| crystal | symmetry | functional | lowest optical-branch frequency at the BZ center (negative for an imaginary mode) [cm⁻¹] |
|---|---|---|---|
| Hf4NiTa5 | #123 | PBEsol | 28.15 |